formula & symmetry & functional & V/N [Å3/atom] \\
\hline
Sc$_2$Al$_3$ & P4/m & LDA & 17.6 \\